{"formula": "K4CrSe2Cl3", "sg": "R-3m", "xc": "r²SCAN+rVV10", "remark": "the magnetic order is undecided", "largest atomic moment [μB]": 3.13, "magnetisation [T]": 0.13, "lead of parallel spins over the best other order [meV per magnetic atom]": 0.0}